At the DFT-LDA level, RuIr in P4/mmm, no. 123 (remark: without LO-TO splitting) shows a top zone-centre optical mode of 182 cm^-1. At the r²SCANh level, NaO2Cl in Cmcm shows a computed band gap of 3.56 eV. At the r²SCAN level, RhNiCuGa in F-43m, no. 216 shows a formation energy per atom of -0.34 eV atom⁻¹. At the PET-MAD-S 1.6 (machine-learned potential) level, VAu in Pmma shows a formation energy per atom of 0.02 eV atom⁻¹. At the r²SCAN level, AlP in P42/mnm, no. 136 shows a density ρ of 2.238 g/cm3, an average nearest-neighbor distance of 2.355 Å, a unit-cell edge length a of 6.643 Å, a c-axis length of 3.898 Å and a closest interatomic contact involving aluminum of 2.355 Å. Experimentally, AlP (zincblende, F-43m) has a density of 2.38 g/cm³. According to SevenNet-0 (machine-learned potential), MgCdZn3Se5 in R3m, no. 160 has a single-crystal elastic constant C44 of 15.28 GPa, a ν_H of 0.344, an isotropic aggregate V_P of 3.944 km/s, a polycrystalline shear wave velocity of 1.923 km/s and a Debye temperature from elastic constants of 218.4 K. According to GGA-PBEsol, KAsF4 in C2, no. 5 has an incompressibility of 16 GPa. According to r²SCAN, CaPtAs2O8 in C2/m, no. 12 has a lowest optical-branch frequency at the BZ center (negative for an imaginary mode) of 52.90 cm^-1, a mean clamped-ion dielectric constant of 3.961 and a directionally averaged long-wavelength refractive index of 1.990. According to r²SCAN, Sn2PbSi5 in P-42m, no. 111 (-2.25% [001] uniaxial strain) has a unit-cell edge length a of 5.958 Å, a c-axis length of 5.758 Å, a density ρ of 4.752 g/cm3, an average nearest-neighbor distance of 2.479 Å, a minimum first-shell coordination distance d_min of Sn of 2.588 Å and a longest center-to-vertex distance in the Sn coordination polyhedron of 2.588 Å. According to r²SCAN, ScPdZn in Cmcm, no. 63 has a formation energy per atom of -0.75 eV atom⁻¹. According to AM05, ZrRu4Zn2Ge in P4/mmm, no. 123 has a volume per atom of 14.1 A^3/atom. According to BEEF-vdW, Sb2GeS in I-42d, no. 122 has a formation energy per atom of 0.25 eV atom⁻¹. At the SG4 level, Ti6CuTe2 in P-62m (remark: doubtful: the average over energy may be far from the value at the Fermi level itself, and can even change the other way) shows a D(E) averaged from about 0.2 eV below to about 0.2 eV above E_F of 0.701 states/eV per atom. According to r²SCAN, MgZr2Rh in P4mm, no. 99 (pressurized to 6 GPa) (remark: without LO-TO splitting) has a top zone-centre optical mode of 311 cm^-1. According to r²SCAN, Ga4As3Bi in Amm2, no. 38 has a lowest optical-branch frequency at the BZ center (negative for an imaginary mode) of 36.10 cm^-1. At the GGA-PBEsol level, Cs2SrMg2S4 in C2/m (-1.6% biaxial strain in the (001) plane) shows an elastic strain energy of 2.997 meV/atom and a mean in-plane normal stress in the tension-positive convention of -1.066 GPa.